Relaxed structures from a DFT study of the reaction Zn-O-H* + SiH3(NiPr2) → Zn-O-SiH3* + HNiPr2 (next cycle's ligand exchange; following O-H* + ZnMe2 → O-ZnMe* + CH4 and then O-ZnMe* + H2O → O-Zn(OH)* + CH4; the grafted Zn is bonded to one O and one OH of the surface) on α-cristobalite SiO2(101) with 4.9 single silanols per nm²

They can include metastable forms, forms that only their symmetry keeps from distorting, and reference structures, such as a clean host or a free molecule. Many lattices were held, and may come from another functional. Learned potentials proposed many of the starting structures, and made any amorphous part.

A slab (18 H, 65 O, 33 Si and 1 Zn atoms), relaxed in r2SCAN+rVV10 with the first 40 atoms held:
117
Lattice="12.8567 0 0 -2.0524 12.6918 0 0 0 27.5" pbc="T T F"
H 7.08 2.814 6
H 3.353 5.987 6
H -0.375 9.16 6
H 8.755 12.333 6
H 1.73 0.184 6.474
H 10.859 3.357 6.474
H 7.132 6.53 6.474
H 3.405 9.703 6.474
O 5.86 1.102 7.332
O 2.133 4.275 7.332
O 11.262 7.448 7.332
O 7.535 10.621 7.332
Si 6.589 2.542 7.355
Si 2.862 5.715 7.355
Si -0.866 8.888 7.355
Si 8.264 12.061 7.355
Si 2.254 0.294 7.843
O 9.266 0.518 7.774
Si 11.383 3.467 7.843
O 5.539 3.691 7.774
Si 7.656 6.64 7.843
O 1.812 6.864 7.774
Si 3.929 9.813 7.843
O 10.942 10.037 7.774
O 0 2.816 7.898
O 9.129 5.989 7.898
O 5.402 9.162 7.898
O 1.675 12.335 7.898
Si 5.232 0.017 8.345
O 2.383 1.84 8.29
Si 1.505 3.19 8.345
O 11.512 5.013 8.29
Si 10.634 6.363 8.345
O 7.785 8.186 8.29
Si 6.907 9.536 8.345
O 4.058 11.358 8.29
O 7.806 2.577 8.414
O 4.078 5.75 8.414
O 0.351 8.923 8.414
O 9.48 12.096 8.414
Si 9.109 1.72 8.851
O 10.409 2.677 8.867
Si 5.379 4.895 8.855
O 6.682 5.849 8.865
Si 1.65 8.063 8.853
O 2.953 9.021 8.865
Si 10.779 11.236 8.855
O -0.775 12.193 8.866
O 5.231 0.643 9.842
O 1.518 3.833 9.822
O 10.653 7.006 9.823
O 6.934 10.191 9.818
O 1.458 7.457 10.336
O 10.567 10.652 10.344
O 8.927 1.141 10.35
O 5.198 4.338 10.362
O 9.204 5.341 11.244
O 5.463 8.51 11.196
Si 6.257 9.918 11.248
Si 4.532 0.424 11.279
O 0.075 2.166 11.25
Si 0.845 3.592 11.264
Si 9.982 6.763 11.265
O 1.686 11.715 11.29
O -0.181 4.797 11.591
O 8.956 7.967 11.596
O 5.219 11.116 11.588
O 3.581 1.667 11.658
Si 9.413 1.357 11.882
Si 5.673 4.562 11.898
Si 1.929 7.698 11.869
Si 11.064 10.847 11.877
O 3.405 7.086 12.121
O -0.338 10.197 12.093
O 10.876 0.746 12.151
O 7.138 3.939 12.152
O 2.054 9.265 12.199
O -1.66 12.416 12.239
O 9.505 2.918 12.268
O 5.799 6.129 12.277
O 5.713 0.401 12.425
Si 12.434 1.108 12.384
O 2.005 3.635 12.386
Si 8.688 4.306 12.389
O 11.14 6.79 12.395
Si 4.941 7.493 12.357
O 7.4 9.948 12.388
Si 1.194 10.625 12.419
Si -0.394 5.924 12.741
Si 8.728 9.089 12.746
Si 5.03 12.261 12.7
O 8.343 0.553 12.807
Si 3.335 2.811 12.797
O 0.883 6.911 12.824
O 9.993 10.089 12.832
O 4.617 3.8 12.852
O 8.929 4.986 13.85
O 5.157 8.243 13.796
O -0.183 1.768 13.852
O 1.411 11.193 13.887
H 0.718 1.712 14.204
O 2.998 2.171 14.237
H 9.839 4.944 14.182
O -0.751 5.212 14.163
H 6.055 8.181 14.157
O 8.362 8.374 14.163
H 4.846 10.601 14.231
O 4.679 11.555 14.161
H -0.292 4.394 14.386
H 8.765 7.519 14.353
Zn 2.631 12.305 14.59
H 3.74 1.913 14.848
H 7.332 2.027 15.021
O 4.987 1.101 15.569
Si 6.34 1.838 16.113
H 5.965 3.17 16.648
H 6.987 1.045 17.189

A slab (18 H, 65 O, 33 Si and 1 Zn atoms), relaxed in r2SCAN+rVV10 with the first 40 atoms held:
117
Lattice="12.8567 0 0 -2.0524 12.6918 0 0 0 27.5" pbc="T T F"
H 7.08 2.814 6
H 3.353 5.987 6
H -0.375 9.16 6
H 8.755 12.333 6
H 1.73 0.184 6.474
H 10.859 3.357 6.474
H 7.132 6.53 6.474
H 3.405 9.703 6.474
O 5.86 1.102 7.332
O 2.133 4.275 7.332
O 11.262 7.448 7.332
O 7.535 10.621 7.332
Si 6.589 2.542 7.355
Si 2.862 5.715 7.355
Si -0.866 8.888 7.355
Si 8.264 12.061 7.355
Si 2.254 0.294 7.843
O 9.266 0.518 7.774
Si 11.383 3.467 7.843
O 5.539 3.691 7.774
Si 7.656 6.64 7.843
O 1.812 6.864 7.774
Si 3.929 9.813 7.843
O 10.942 10.037 7.774
O 0 2.816 7.898
O 9.129 5.989 7.898
O 5.402 9.162 7.898
O 1.675 12.335 7.898
Si 5.232 0.017 8.345
O 2.383 1.84 8.29
Si 1.505 3.19 8.345
O 11.512 5.013 8.29
Si 10.634 6.363 8.345
O 7.785 8.186 8.29
Si 6.907 9.536 8.345
O 4.058 11.358 8.29
O 7.806 2.577 8.414
O 4.078 5.75 8.414
O 0.351 8.923 8.414
O 9.48 12.096 8.414
Si 9.109 1.721 8.851
O 10.408 2.678 8.867
Si 5.378 4.894 8.856
O 6.681 5.849 8.865
Si 1.649 8.065 8.856
O 2.954 9.02 8.865
Si 10.777 11.237 8.854
O -0.774 12.19 8.866
O 5.264 0.627 9.843
O 1.523 3.823 9.828
O 10.654 7.007 9.822
O 6.925 10.187 9.82
O 1.45 7.485 10.35
O 10.538 10.666 10.344
O 8.935 1.148 10.353
O 5.194 4.337 10.361
O 0.063 2.154 11.242
O 9.167 5.356 11.227
O 5.443 8.521 11.209
Si 4.549 0.405 11.268
Si 0.85 3.574 11.269
Si 9.967 6.765 11.255
Si 6.242 9.928 11.251
O 1.676 11.706 11.276
O 3.596 1.663 11.596
O -0.178 4.781 11.593
O 8.95 7.976 11.581
O 5.218 11.138 11.589
Si 9.391 1.384 11.89
Si 5.641 4.562 11.904
Si 1.903 7.714 11.891
Si 11.038 10.849 11.876
O 3.379 7.104 12.14
O -0.362 10.198 12.06
O 10.85 0.77 12.192
O 7.111 3.949 12.175
O 9.492 2.949 12.261
O 5.766 6.131 12.281
O 2.017 9.274 12.263
O -1.689 12.415 12.264
O 5.688 0.371 12.45
Si 12.414 1.117 12.391
O 1.995 3.593 12.407
Si 8.662 4.328 12.381
O 11.119 6.769 12.39
Si 4.919 7.503 12.367
O 7.389 9.948 12.389
Si 1.159 10.643 12.422
Si -0.41 5.908 12.736
Si 8.714 9.084 12.741
Si 5.024 12.261 12.728
O 8.295 0.619 12.811
Si 3.333 2.753 12.794
O 4.58 3.795 12.846
O 0.856 6.908 12.83
O 9.977 10.086 12.838
O 8.915 5.018 13.84
O 5.136 8.243 13.81
O -0.175 1.797 13.851
O 1.344 11.25 13.881
H 0.754 1.828 14.127
H 9.836 5.002 14.145
H 6.045 8.23 14.146
O 8.36 8.342 14.148
O 3.093 1.996 14.184
O -0.773 5.186 14.154
H 4.781 10.579 14.203
O 4.885 11.544 14.202
H -0.378 4.322 14.323
H 8.692 7.443 14.269
Zn 3.701 0.272 14.369
H 6.502 2.554 14.892
H 3.88 12.407 15.267
O 5.292 0.385 15.621
Si 5.972 1.858 16.084
H 4.886 2.62 16.722
H 7.063 1.564 17.038
